{"formula": "PdSi", "sg": "P213", "case": "Ga substituting for Si, 1 in 16", "xc": "revTPSS", "remark": "doubtful: it includes the strain energy of another functional's geometry", "ΔE_sub [eV]": -0.7}
{"formula": "gamma-tin difluoride", "sg": "P4₁2₁2", "case": "In-for-Sn substitution, 12.5% In doping", "xc": "GGA-PBE", "net spin magnetization integrated over the cell [Bohr magnetons]": 1, "maximum spin magnetic moment on a single atom [Bohr magnetons]": 0.860}
{"formula": "hafnium(IV) carbide", "case": "thin film exposing the (001) face, ~12 Å thick, outermost Hf replaced by Nb", "xc": "GGA-PBEsol", "WF [eV]": 3.8}
{"formula": "β-gallia", "sg": "C2/m", "case": "(100) slab, 17.9 Å slab", "xc": "PBE0@PBE", "ionization potential (IP) [eV]": 8.8}
{"formula": "ordered Hf₀.₅Zr₀.₅Si", "sg": "P2₁/m", "xc": "PW91", "remark": "doubtful: it includes the strain energy of another functional's geometry", "ΔHf [eV atom⁻¹]": -0.9}
{"formula": "ordered Sn₀.₅Si₀.₅S₀.₅Te₁.₅", "case": "2D sheet", "xc": "GGA-PBEsol", "density of states within about 0.4 eV of the Fermi energy [states/eV per atom]": 0.377}
{"formula": "ordered Mg₀.₅Zn₀.₁₂₅Cd₀.₃₇₅Te", "sg": "R3m", "xc": "GGA-PBEsol", "density [g/cm³]": 4.791, "avg. NN distance rNN [angstrom]": 2.742, "cell parameter a [angstrom]": 9.071, "unit-cell edge length c [angstrom]": 22.19, "mean bond length at the Cd site for 4-fold coordination [angstrom]": 2.808, "mean bond length at the Zn site for 4-fold coordination [angstrom]": 2.669}
{"formula": "Si5GeN8", "sg": "R-3m", "xc": "GGA-PBEsol", "density [g/cm³]": 4.498, "avg. NN distance rNN [angstrom]": 1.817, "cell parameter a [angstrom]": 5.528, "unit-cell edge length c [angstrom]": 13.61, "mean bond length at the Si site for 4-fold coordination [angstrom]": 1.845, "mean bond length at the Ge site for 4-fold coordination [angstrom]": 1.952}